{"formula": "methylated amorphous SiO2 (a model of SiOCH), with 2.8 Si-CH3 and 1.4 OH per nm², carrying the product of O-H* + Ru(cymene)(chd) → O-Ru(cymene)(chd·H)*", "case": "reaction Ru(cymene)(chd·H)* + H2 → RuH(cymene)(chd·H)* + H* (with that H on an atom that held the fragment), 1.45 nm² cell", "xc": "rev-vdW-DF2//r²SCAN+rVV10", "remark": "not checked against measurements; a lower path may exist; one patch of a glass that a learned potential made; the slab may have a lower form", "activation barrier (from the adsorbed state) [eV]": 0.98, "transition-state energy (relative to the separated reactants) [eV]": 0.90}